[r2SCAN+rVV10] Rh(111) with 1.0×10¹⁴ O/cm² on its terrace, etch step *Rh + *O → RhO(g) (the Rh is an adatom, and takes O from the terrace), periodic surface cell, 0.99 nm² in area (remark: r2SCAN+rVV10's magnetism here may be an artefact): r(Rh-O) at the TS, bond formed = 2.32 Å, Rh-O distance at the transition state, a bond that the reaction breaks, shorter of two = 2.01 Å, Rh-O interatomic distance at the saddle point, longer of two bonds the reaction breaks = 2.25 Å, lower bound on the magnitude of the transition-state imaginary frequency = 166 cm^-1